DFT results

HSE06 hybrid DFT run on threefold-coordinated Ga atom with one dangling bond and three N neighbours, near the interface between Si3N4 and the polar faces of Al0.25Ga0.75N, interface 1: metal-face Al0.25Ga0.75N(0001)/Si3N4, 0.6 Å into Al0.25Ga0.75N (remark: one site in one model; a metastable level; this method failed its lab check on Si and SiC) finished: Franck–Condon (vertical) charge transition level, +1 → 0, above the Al0.25Ga0.75N valence band edge = 4.10 eV, relaxation energy after the vertical transition from charge +1 to 0 = 1.21 eV, Franck–Condon (vertical) charge transition level, 0 → +1, above the Al0.25Ga0.75N valence band edge = 1.63 eV, relaxation energy after the vertical transition from charge 0 to +1 = 1.26 eV, mass-weighted atomic displacement on charge capture or emission, ΔQ (+1/0) = 4.5 amu^½ Å